{"compound": "amorphous SiO2 on amorphous InGaZnO4", "system": "O atom (bonded to 2 Si at 1.62 Å with an angle of 123°; 4.8 Å from the defect's centre; 5.7 Å into the amorphous SiO2 from the interface) at an O vacancy (charge 0; 3.2 Å into the amorphous SiO2 from the interface) in a stack", "method": "HSE06 ΔSCF", "remark": "atoms' shifts narrowly missed their lab check; one small model of the interface; includes this model's interface dipole", "O 1s core-level shift with respect to the mean binding energy in the interior of a-InGaZnO4 without the defect [eV]": 1.50}
{"compound": "monoclinic ZrO2", "space_group": "P21/c", "system": "N on O's site next to Ta on Zr's site, charge 0, on the O site with 4 Zr at 2.15 to 2.27 Å, atom: O with 1 Ta at 1.98 Å and 2 Zr at 2.14 to 2.21 Å, 2.0 Å from the defect", "method": "HSE06 ΔSCF on r2SCAN geometries", "remark": "such values missed their lab check", "O 1s BE shift referenced to the same crystallographic site in the pristine host [eV]": 0.28, "O 1s BE shift referenced to the mean over O sites in the pristine host [eV]": 0.03}
{"compound": "a-HfO2/a-SiO2 stack", "system": "added O atom (bonded to 1 Si at 1.62 Å and 2 Hf at 2.14 to 2.30 Å; 0.3 Å into the amorphous SiO2 from the interface) at interstitial O (charge -2; 0.3 Å into the amorphous SiO2 from the interface) in a stack", "method": "PBEsol ΔSCF on HSE06 geometries", "remark": "atoms' shifts narrowly missed their lab check; one small model of the interface; includes a wider rearrangement of the stack; atoms move off their sites; includes this model's interface dipole", "O 1s core-level shift with respect to the mean binding energy in the interior of a-HfO2 without the defect [eV]": 0.51, "initial-state part of ΔEB(O 1s) w.r.t. the mean EB of interior sites in amorphous HfO2 with the defect absent [eV]": -0.21, "final-state term in ΔEB(O 1s), taking the interior mean of the defect-free amorphous HfO2 as zero [eV]": 0.72}
{"compound": "a-ZrO2/a-Al2O3 stack", "system": "O atom (bonded to 3 Zr at 2.04 to 2.23 Å; 2.0 Å from the defect's centre; 1.0 Å into the amorphous ZrO2 from the interface) at an O vacancy (charge +2; 1.8 Å into the amorphous ZrO2 from the interface) in a stack", "method": "HSE06 ΔSCF", "remark": "atoms' shifts narrowly missed their lab check; one small model of the interface; includes a wider rearrangement of the stack", "O 1s core-level shift with respect to the mean binding energy in the interior of a-ZrO2 without the defect [eV]": 0.72}
{"compound": "amorphous HfO2 on amorphous In3GaZn2O8", "system": "O atom (bonded to 3 Hf at 2.04 to 2.31 Å; 5.0 Å from the defect's centre; 4.2 Å into the amorphous HfO2 from the interface) at an O vacancy (charge 0; 0.4 Å into the amorphous HfO2 from the interface) in a stack", "method": "PBEsol ΔSCF on HSE06 geometries", "remark": "atoms' shifts narrowly missed their lab check; one small model of the interface", "XPS binding-energy shift of O 1s from the same atom's defect-free value [eV]": 0.04, "O 1s chemical shift due to initial-state effects, relative to the same atom in the defect-free system [eV]": 0.07, "O 1s ΔBE, final-state part (with defect minus without, same atom) [eV]": -0.03}
{"compound": "HfO2/SiO2 on Si0.75Ge0.25(001) strained to Si", "system": "O atom (bonded to 2 Si at 1.61 to 1.65 Å with an angle of 138°; 4.7 Å from the defect's centre; 1.0 Å into the amorphous SiO2 from the Si0.75Ge0.25/SiO2 interface at the channel's upper face) at an O vacancy with added 2 F (charge 0; 0.2 Å into the Si0.75Ge0.25 from the Si0.75Ge0.25/SiO2 interface at the channel's upper face) in a stack", "method": "PBEsol ΔSCF on HSE06 geometries", "remark": "atoms' shifts narrowly missed their lab check; one small model of the interface; the alloy is an ordered stand-in", "O 1s binding energy shift with respect to the average peak position within the amorphous SiO2 on top of the channel without the defect [eV]": -0.83, "O 1s initial-state shift relative to the mean line in the amorphous SiO2 atop the channel, without the defect [eV]": -0.36, "screening part of the O 1s core-level binding-energy shift vs. the average line in defect-free a-SiO2 on the channel's upper face [eV]": -0.47}
{"compound": "amorphous gallium zinc oxide with an atomic Ga:Zn ratio of 5:1", "system": "O atom (neighbours Ga at 1.87 Å (which has 4 O), Ga at 1.89 Å (4 O), Ga at 1.91 Å (4 O)), defect-free, quenched sample 6", "method": "HSE06 ΔSCF on r2SCAN geometries", "remark": "not checked against measurements; a learned potential made the glass", "O 1s BE shift vs. mean O BE of the defect-free film [eV]": 0.88}
{"compound": "amorphous indium gallium zinc oxide with an atomic ratio of In:Ga:Zn = 1:3:2", "system": "O atom (neighbours Ga at 1.85 Å (which has 4 O), Ga at 1.88 Å (4 O), Zn at 1.96 Å (4 O); 3.54 Å from the defect) at an O vacancy (charge 0; the missing O was bonded to 1 Ga and 3 Zn; nearest metals Zn at 1.2 Å, Ga at 1.4 Å, Zn at 3.0 Å, Zn at 3.2 Å and Ga at 3.2 Å)", "method": "LAK ΔSCF on r2SCAN geometries", "remark": "not checked against measurements; a learned potential made the glass; includes a lasting rearrangement of the glass", "O 1s BE shift vs. mean O BE of the defect-free film [eV]": -0.04}
{"compound": "α-Al2O3", "system": "Ca-C pair (Ca(Al)–C(Al)), charge 0, atom: O with 1 C at 1.25 Å, 1 Al at 2.13 Å and 1 Ca at 2.14 Å, 1.3 Å from the defect", "method": "r2SCAN ΔSCF", "remark": "such values missed their lab check", "ΔEB(O 1s) relative to the perfect crystal [eV]": 2.02, "O 1s BE shift due to initial-state effects, relative to the perfect lattice [eV]": 1.93, "screening contribution to the O 1s binding-energy shift with respect to the pristine crystal [eV]": 0.09}
{"compound": "SiO2/Si(111)", "system": "O atom (bonded to 2 Si at 1.59 to 1.68 Å with an angle of 148°; 1.6 Å from the defect's centre; 2.0 Å into the amorphous SiO2 from the interface) at a Si dangling bond (backed by two O and one Si) (charge +1; 1.2 Å into the amorphous SiO2 from the interface) in a stack", "method": "HSE06 ΔSCF", "remark": "atoms' shifts narrowly missed their lab check; one small model of the interface", "XPS binding-energy shift of O 1s from the same atom's defect-free value [eV]": 1.38}
{"compound": "alpha-quartz GeO2", "system": "vacancy-P pair (V(Ge)–P(Ge)), charge -1, atom: O with 1 P at 1.47 Å, 1.5 Å from the defect", "method": "HSE06 ΔSCF on r2SCAN geometries", "remark": "such values missed their lab check", "ΔEB(O 1s) relative to the perfect crystal [eV]": -2.08}
{"compound": "orthorhombic Hf0.5Zr0.5O2(100)/amorphous SiO2 stack", "system": "O atom (bonded to 2 Si at 1.56 to 1.71 Å with an angle of 134°; 1.8 Å from the defect's centre; 5.9 Å into the amorphous SiO2 from the other interface) at an O vacancy (charge +2; 5.8 Å into the amorphous SiO2 from the interface) in a stack", "method": "r2SCAN ΔSCF on HSE06 geometries", "remark": "atoms' shifts narrowly missed their lab check; one small model of the interface; the alloy is an ordered stand-in", "XPS binding-energy shift of O 1s from the same atom's defect-free value [eV]": 2.83}
{"compound": "hydroxylated (111) surface of bixbyite-type In2O3 with a bridging OH coverage of 3.4 nm⁻²", "system": "O atom (in C2H3O2; bonded to C, and to In of the surface; one of 2 alike) of the adsorbed product of the step OH* + AcOH → OAc* + H2O, coverage 0.56 per nm²", "method": "r2SCAN ΔSCF on r2SCAN+rVV10 geometries", "remark": "not checked against measurements; the product may have lower forms", "ΔBE(O 1s) vs. O bonded to C in AcOH(g) [eV]": -2.04, "O 1s CLS in the initial-state approximation, relative to O bonded to C in isolated AcOH molecules [eV]": -0.19, "final-state term of ΔBE(O 1s) vs. gas-phase AcOH (reference O bonded to C) [eV]": -1.85}
{"compound": "amorphous indium gallium zinc oxide with an atomic ratio of In:Ga:Zn = 3:1:2", "system": "hydroxyl's O at interstitial H (charge +1)", "method": "r2SCAN ΔSCF", "remark": "a learned potential made the glass; without the cell's charged background, about 0.2 eV higher per unit of positive charge; some sites aren't minima in HSE06; some sites include a lasting rearrangement of the glass", "O 1s BE shift vs. the defect-free film's O mean (average of 29 sites) [eV]": 1.47, "O 1s binding energy minus its mean over O atoms in the defect-free film, lowest of 29 sites [eV]": 0.76, "maximum ΔEB(O 1s) over 29 sites, referenced to the mean for O in the defect-free film [eV]": 2.06, "average O 1s BE shift for the 9 sites with 2 In and 1 Zn nearest neighbors (vs. the O mean in the defect-free film) [eV]": 1.53, "O 1s core-level shift (CLS) averaged over the 6 sites with 3 In as bonded neighbours and referenced to the mean O binding energy in the defect-free film [eV]": 1.54}
{"compound": "a-Al2O3/a-SiO2 stack", "system": "O atom (bonded to 3 Al at 1.74 to 1.91 Å; 3.6 Å from the defect's centre; 1.5 Å into the amorphous Al2O3 from the interface) at an O vacancy with added 2 F (charge 0; 0.2 Å into the amorphous Al2O3 from the interface) in a stack", "method": "PBEsol ΔSCF on HSE06 geometries", "remark": "atoms' shifts narrowly missed their lab check; one small model of the interface", "O 1s core-level shift with respect to the mean binding energy in the interior of a-Al2O3 without the defect [eV]": -0.44, "initial-state part of ΔEB(O 1s) w.r.t. the mean EB of interior sites in amorphous Al2O3 with the defect absent [eV]": -0.49, "final-state term in ΔEB(O 1s), taking the interior mean of the defect-free amorphous Al2O3 as zero [eV]": 0.05}
{"compound": "amorphous indium gallium oxide with an atomic In:Ga ratio of 3:1", "system": "O atom (neighbours Ga at 1.90 Å (which has 5 O), In at 2.06 Å (5 O), In at 2.12 Å (6 O); 2.75 Å from the defect) at interstitial H (charge -1; as H on metal; nearest metals In at 1.8 Å, In at 2.0 Å, Ga at 2.9 Å, In at 3.1 Å and In at 3.3 Å)", "method": "LAK ΔSCF on r2SCAN geometries", "remark": "not checked against measurements; a learned potential made the glass; usually not the lowest form at this charge; without the cell's charged background, about 0.2 eV higher per unit of positive charge", "O 1s BE shift vs. mean O BE of the defect-free film [eV]": 0.07}
{"compound": "Mo(110)/m-HfO2(010)/Mo(110) stack with 5.6 extra O atoms per nm²", "system": "O atom (bonded to 1 Hf at 2.10 Å and 3 Mo at 2.11 to 2.29 Å; 2.2 Å from the defect's centre; 1.5 Å into the monoclinic HfO2(010) from the electrode's outer plane) at an O vacancy (1.7 Å into the monoclinic HfO2(010) from the electrode's outer plane) in a stack", "method": "r2SCAN ΔSCF", "remark": "atoms' shifts narrowly missed their lab check; one small model of the interface", "XPS binding-energy shift of O 1s from the same atom's defect-free value [eV]": 0.20}
{"compound": "clean (0001) surface of cobalt", "system": "O atom (bonded to 3 Co of the surface) of reacted SOCl2 (split into S (on Co), O (on Co) and 2 × Cl (on Co)), coverage 1.19 per nm²", "method": "PBEsol ΔSCF on r2SCAN+rVV10 geometries", "remark": "not checked against measurements; other products may be lower", "BE(O 1s) + Φ(adsorbate-free surface) − BE(O 1s, O bonded to S in SOCl2 gas) [eV]": -4.42}
{"compound": "fluorinated m-HfO2(001) with 7.6 bridging F/nm²", "system": "O atom (bonded to H and C, and to Hf of the surface; donating an H bond to O) of intact adsorbed iPrOH, coverage 0.95 per nm²", "method": "r2SCAN ΔSCF on r2SCAN+rVV10 geometries", "remark": "not checked against measurements; one of several forms of this termination; the surface is metastable, as it has a lower form", "core-electron binding-energy shift of O 1s relative to O bonded to H and C in isopropanol vapour [eV]": 0.37, "initial-state part of the O 1s shift (relative to O bonded to H and C in gaseous iPrOH) [eV]": 2.21, "final-state (screening) part of the O 1s shift (relative to O bonded to H and C in gaseous iPrOH) [eV]": -1.84}
{"compound": "amorphous Ga-Zn oxide (Ga:Zn = 2:1)", "system": "O atom (of those within 4 Å) whose 1s level changes most at an O vacancy (charge +2)", "method": "HSE06 ΔSCF on r2SCAN geometries", "remark": "not checked against measurements; a learned potential made the glass; without the cell's charged background, about 0.2 eV higher per unit of positive charge; some sites include a lasting rearrangement of the glass", "O 1s BE shift vs. the defect-free film's O mean (average of 34 sites) [eV]": 0.43, "O 1s binding energy minus its mean over O atoms in the defect-free film, lowest of 34 sites [eV]": -0.64, "maximum ΔEB(O 1s) over 34 sites, referenced to the mean for O in the defect-free film [eV]": 1.32, "average O 1s BE shift for the 14 sites with 2 Ga and 1 Zn nearest neighbors (vs. the O mean in the defect-free film) [eV]": 0.33, "average O 1s BE shift for the 3 sites with 2 Ga and 2 Zn nearest neighbors (vs. the O mean in the defect-free film) [eV]": 0.43, "O 1s core-level shift (CLS) averaged over the 9 sites with 3 Ga as bonded neighbours and referenced to the mean O binding energy in the defect-free film [eV]": 0.81}
{"compound": "amorphous Al2O3 between TaN(001) electrodes", "system": "O atom (bonded to 1 Al at 1.71 Å and 1 Ta at 1.90 Å with an angle of 139°; 2.0 Å into the amorphous Al2O3 from the electrode's outer plane) in a stack", "method": "r2SCAN ΔSCF", "remark": "atoms' shifts narrowly missed their lab check; one small model of the interface; the stack has a lower, rebuilt form; the shift's zero is unsure by a few tenths of an eV", "O 1s peak shift toward higher binding energy from the average position in a-Al2O3 at 3 to 5.5 Å from the metal surface [eV]": -1.84}
{"compound": "a-Al2O3/a-InGaZnO4 stack", "system": "O atom (bonded to 3 Al at 1.72 to 1.93 Å; 2.9 Å from the defect's centre; 2.9 Å into the amorphous Al2O3 from the interface) at an O vacancy with 2 N in place of 2 O beside it (charge +3; spin moment 1 μB; 0.5 Å into the amorphous Al2O3 from the interface) in a stack", "method": "PBEsol ΔSCF on HSE06 geometries", "remark": "atoms' shifts narrowly missed their lab check; one small model of the interface; the mean of any spin-split line; includes a wider rearrangement of the stack; an unsure alignment; atoms move off their sites", "XPS binding-energy shift of O 1s from the same atom's defect-free value [eV]": 0.36}
{"compound": "bare Pnma-NiSi(010) (shortest cell edge along b)", "system": "O atom (bonded to C; O-C 1.16 Å; one of 3 alike) of intact adsorbed Ni(CO)4, coverage 0.89 per nm²", "method": "r2SCAN ΔSCF on r2SCAN+rVV10 geometries", "remark": "not checked against measurements; the thin slab distorts; the surface is metastable, as it has a lower form; partly dissociated, with a bond stretched by over 18%; at best metastable, as a reacted form is lower", "BE(O 1s) + Φ(adsorbate-free surface) − BE(O 1s, O bonded to C in Ni(CO)4 gas) [eV]": -3.62, "O 1s BE shift, initial-state part (adsorbate-free surface WF added, reference: O bonded to C in gas-phase Ni(CO)4) [eV]": -0.48, "electronic relaxation part of the work-function-corrected oxygen 1s XPS shift vs. O attached to C in Ni(CO)4 vapour (Φ of the adsorbate-free surface added) [eV]": -3.14}
{"compound": "TiO2(110) (rutile, fluorinated, 5.2 terminal F nm⁻² + 5.2 bridging F nm⁻²)", "system": "O atom (bonded to H and C, and to Ti of the surface; donating an H bond to F) of intact adsorbed MeOH, coverage 0.87 per nm²", "method": "r2SCAN ΔSCF on r2SCAN+rVV10 geometries", "remark": "not checked against measurements; one of several forms of this termination; the surface is metastable, as it has a lower form", "chemical shift ΔEb of the O 1s binding energy relative to O bound to H and C in gaseous methyl alcohol [eV]": 0.54, "initial-state part of the O 1s shift (relative to O bonded to H and C in gaseous MeOH) [eV]": 2.94, "final-state (screening) part of the O 1s shift (relative to O bonded to H and C in gaseous MeOH) [eV]": -2.40}
{"compound": "W(110)–amorphous HfO2–W(110) junction with O added at an areal density of 6.2 nm⁻²", "system": "O atom (bonded to 2 Hf at 2.10 to 2.25 Å and 2 W at 2.14 to 2.28 Å; 2.9 Å from the defect's centre; 1.7 Å into the amorphous HfO2 from the electrode's outer plane) at interstitial H (1.2 Å outside the electrode's outer plane) in a stack", "method": "r2SCAN ΔSCF", "remark": "atoms' shifts narrowly missed their lab check; one small model of the interface; the stack has a lower, rebuilt form; the shift's zero is unsure by a few tenths of an eV", "O 1s CLS vs. the mean BE 3–5.5 Å from the metal in defect-free a-HfO2 [eV]": -0.22}
{"compound": "amorphous indium gallium oxide with an atomic In:Ga ratio of 1:5", "system": "O atom (neighbours Ga at 1.87 Å (which has 4 O), Ga at 1.93 Å (4 O), Ga at 1.95 Å (5 O); 2.26 Å from the defect) at an O vacancy (charge 0; the missing O was bonded to 1 In and 2 Ga; nearest metals Ga at 1.6 Å, Ga at 2.1 Å, In at 2.2 Å, Ga at 3.0 Å and Ga at 3.3 Å)", "method": "HSE06 ΔSCF on r2SCAN geometries", "remark": "not checked against measurements; a learned potential made the glass", "O 1s BE shift vs. mean O BE of the defect-free film [eV]": 0.40}
{"compound": "a-SiO2 (4.1 OH/nm²)", "system": "O atom (in ClOP; bonded to P; accepting 2 H bonds from O) of the adsorbed product of the step O-H* + O-POCl2* → (O)2POCl* + HCl (earlier: POCl3 binds at O-H and loses Cl as HCl), coverage 0.69 per nm²", "method": "r2SCAN ΔSCF on r2SCAN+rVV10 geometries", "remark": "not checked against measurements; one small patch, and a learned potential made the glass; the surface is metastable, as it has a lower form; the product may have lower forms", "ΔBE(O 1s) vs. O bonded to P in POCl3(g) [eV]": -0.21, "O 1s CLS in the initial-state approximation, relative to O bonded to P in isolated POCl3 molecules [eV]": 0.24, "final-state term of ΔBE(O 1s) vs. gas-phase POCl3 (reference O bonded to P) [eV]": -0.45}
{"compound": "amorphous In-Zn oxide (In:Zn = 1:3)", "system": "O atom (neighbours Zn at 1.90 Å (which has 3 O), Zn at 1.95 Å (4 O), Zn at 2.02 Å (4 O), Zn at 2.16 Å (5 O); 2.62 Å from the defect) at an O vacancy holding one H (charge -1; as H on metal; the missing O was bonded to 2 In and 1 Zn; nearest metals Zn at 1.9 Å, In at 2.1 Å, In at 2.2 Å, Zn at 2.6 Å and Zn at 2.9 Å)", "method": "HSE06 ΔSCF on r2SCAN geometries", "remark": "not checked against measurements; a learned potential made the glass; it may ionize in a larger cell; metals trap two of the electrons, and in HSE06 such forms are almost never as stable as charge +1; without the cell's charged background, about 0.2 eV higher per unit of positive charge", "O 1s BE shift vs. mean O BE of the defect-free film [eV]": 0.06}
{"compound": "amorphous ZrO2 on amorphous SiO2", "system": "O atom (bonded to 2 Si at 1.65 to 1.66 Å and 1 Zr at 2.37 Å; 3.6 Å from the defect's centre; 0.7 Å into the amorphous SiO2 from the interface) at interstitial H (charge +1; 0.9 Å into the amorphous ZrO2 from the interface) in a stack", "method": "HSE06 ΔSCF", "remark": "atoms' shifts narrowly missed their lab check; one small model of the interface; includes a wider rearrangement of the stack; includes this model's interface dipole", "O 1s core-level shift with respect to the mean binding energy in the interior of a-ZrO2 without the defect [eV]": 2.39}
{"compound": "nitrogen-containing SiO2 on the ±(0001) surfaces of 4H-SiC", "system": "O atom (bonded to 2 Si at 1.63 Å with an angle of 122°; 4.3 Å from the defect's centre; 3.1 Å into the amorphous SiO2 from the interface at the Si face (0001) of 4H-SiC) at an O vacancy (charge 0; 5.4 Å into the amorphous SiO2 from the interface at the C face (000-1) of 4H-SiC) in a stack", "method": "PBEsol ΔSCF on HSE06 geometries", "remark": "atoms' shifts narrowly missed their lab check; one small model of the interface", "XPS binding-energy shift of O 1s from the same atom's defect-free value [eV]": -0.06, "O 1s chemical shift due to initial-state effects, relative to the same atom in the defect-free system [eV]": -0.04, "O 1s ΔBE, final-state part (with defect minus without, same atom) [eV]": -0.02}
{"compound": "a-Al2O3/a-InGa3Zn2O8 stack", "system": "O atom (bonded to 3 Al at 1.80 to 2.06 Å; 5.1 Å from the defect's centre; 3.2 Å into the amorphous Al2O3 from the interface) at an O vacancy (charge 0; 1.2 Å into the amorphous Al2O3 from the interface) in a stack", "method": "PBEsol ΔSCF on HSE06 geometries", "remark": "atoms' shifts narrowly missed their lab check; one small model of the interface; includes a wider rearrangement of the stack; atoms move off their sites", "XPS binding-energy shift of O 1s from the same atom's defect-free value [eV]": 0.50, "O 1s chemical shift due to initial-state effects, relative to the same atom in the defect-free system [eV]": 0.70, "O 1s ΔBE, final-state part (with defect minus without, same atom) [eV]": -0.20}
{"compound": "a-HfO2/a-In2O3 stack", "system": "O atom (bonded to 1 H at 0.97 Å and 2 In at 2.08 to 2.19 Å; bonded to the added H; 3.2 Å into the amorphous In2O3 from the interface) at an In vacancy with added 3 H (charge +2; 3.5 Å into the amorphous In2O3 from the interface) in a stack", "method": "r2SCAN ΔSCF on HSE06 geometries", "remark": "atoms' shifts narrowly missed their lab check; one small model of the interface; includes a wider rearrangement of the stack", "O 1s core-level shift with respect to the mean binding energy in the interior of a-In2O3 without the defect [eV]": 1.26}